SrCdBi2 (I4/mmm) / HSE06 + spin-orbit coupling / undoped conductivity over relaxation time (300 K): 46 ×10¹⁸ per Ω m s / undoped conductivity over relaxation time (600 K): 77 ×10¹⁸ per Ω m s / undoped conductivity over relaxation time (900 K): 100 ×10¹⁸ per Ω m s